Computed values

* cubic Ca$_{4}$Cu (No. 221), palladium incorporated on the copper sublattice (Pd$_{\mathrm{Cu}}$), sublattice concentration 1/8: r2SCAN meta-GGA density of states within about 0.4 eV of the Fermi level 0.921 states/eV per atom
* monoclinic Cu$_{3}$Al$_{2}$InSe$_{6}$ (No. 5): optB88-vdW volume 23.0 Å³ per atom
* orthorhombic TiRh$_{2}$ (No. 62), (010) face, 8.2-Å-thick slab: HSE12s work function 4.24 eV
* HfW2O8 (P-3m1), sheet, 1 layer: DFT-LDA calculated smallest direct gap 3.768 eV
* tetragonal MoRu$_{3}$Al$_{2}$ (No. 123), (101) face, 8.5-Å-thick slab: HISS work function 4.19 eV
* YRuSi (P4/nmm), neutral Ru interstitial, 24-atom cell: SCAN+rVV10 density of states within about 0.4 eV of the Fermi level 0.572 states/eV per atom
* monoclinic Zr$_{6}$B$_{3}$N$_{2}$ (No. 12): MS-B86bl density of states within about 0.4 eV of the Fermi level 0.416 states/eV per atom
* tetragonal BaIn$_{2}$Ir$_{4}$Sn$_{4}$ (No. 121): r2SCAN+D3(BJ) calculated band gap 0.24 eV
* hexagonal SnCo$_{3}$Ge$_{2}$ (No. 191): PBEsol+DMFT largest lasting moment of a d shell in the paramagnet 0.072 μB, largest instantaneous moment of a d shell 1.364 μB
* γ′-gallium monoselenide, two-dimensional structure, 3-layer: PBEsol+D3(BJ) calculated smallest direct gap 1.106 eV [measured: bulk GaSe (hexagonal layered): smallest direct gap 2.2 eV]
* ZrSiS (P4/nmm), Zn substituting for Si, 1 in 8: DFT-LDA calculated gap between filled and empty levels 0.000 eV
* ilmenite zinc tin trioxide, magnesium incorporated on the tin sublattice (Mg$_{\mathrm{Sn}}$), sublattice concentration 1/8: r2SCAN meta-GGA lattice constant a 5.269 Å, lattice constant c 14.03 Å, mean distance from the doped site to its 6 nearest neighbours 2.118 Å, change in volume per atom -1.372 %
* trigonal Sc$_{3}$CuZn$_{3}$Si$_{2}$ (No. 157), gallium incorporated on the silicon sublattice (Ga$_{\mathrm{Si}}$), sublattice concentration 1/6: HSE06 hybrid DFT density of states within about 0.4 eV of the Fermi level 0.244 states/eV per atom
* trigonal ordered PtSe$_{1.6}$Te$_{0.4}$ (No. 164), phosphorus incorporated on the selenium sublattice (P$_{\mathrm{Se}}$) (site 3 of 4), sublattice concentration 1/24: rVV10 density of states within about 0.4 eV of the Fermi level 0.339 states/eV per atom
* tetragonal TaCoAl$_{5}$ (No. 123), ruthenium incorporated on the cobalt sublattice (Ru$_{\mathrm{Co}}$), sublattice concentration 1/4: r2SCAN meta-GGA lattice constant a 4.061 Å, lattice constant c 6.527 Å, mean distance from the doped site to its 8 nearest neighbours 2.459 Å, change in volume per atom 1.566 %
* cubic ordered Sr$_{3}$Al$_{0.5}$Ga$_{0.5}$O (No. 225): WC density of states within about 0.4 eV of the Fermi level 0.701 states/eV per atom
* tetragonal Nb$_{5}$Se$_{4}$ (No. 87), iron incorporated on the niobium sublattice (Fe$_{\mathrm{Nb}}$) (7-fold site), sublattice concentration 1/15: HSE06 hybrid DFT density of states within about 0.4 eV of the Fermi level 0.365 states/eV per atom, spin polarisation near the Fermi level -4.27 %, net spin moment of the cell 3.425 μB, largest spin moment on one atom 3.130 μB
* Rb2TiF5 (Immm): DFT-LDA net magnetic moment 0.12 μB per atom
* rhombohedral AlBiS$_{2}$ (No. 166), (11$\bar{2}$0) face, 5.2-Å-thick slab: HSE06 hybrid DFT (remark: doubtful: it includes the strain energy of another functional's geometry) surface energy 0.46 J/m²
* orthorhombic MgZn$_{2}$NiO$_{4}$ (No. 65): r2SCAN meta-GGA hole mass (harmonic mean over directions) 1.082 m_e, shear modulus (Hill average) 95.09 GPa, Young's modulus (Hill average) 244.7 GPa, largest spin moment on one atom 1.682 μB, energy of mixing from Mg3NiO4 and Zn3NiO4 in the Cmmm structure 2.022 meV/atom, Poisson's ratio (Hill average) 0.287
* trigonal Pb$_{2}$CdSeTe$_{2}$ (No. 164), arsenic incorporated on the tellurium sublattice (As$_{\mathrm{Te}}$), sublattice concentration 1/8: optB88-vdW (remark: doubtful: the moment doesn't fit the electron count, so bands are partly filled on this k-mesh) net spin moment of the cell 0.821 μB, largest spin moment on one atom 0.139 μB
* dilithium oxide, (311) slab, approx. thickness 14 Å, Cu instead of the outermost Li: HSEsol ionization potential 4.14 eV
* TlCdSb (Pnma), (010) surface, 7.4 Å film: HSE06 hybrid DFT calculated smallest direct gap 0.854 eV
* AgBC4N4 (P-43m), Lu substituting for Ag, 1 in 4: DFT (PBEsol) net spin moment of the cell 2 μB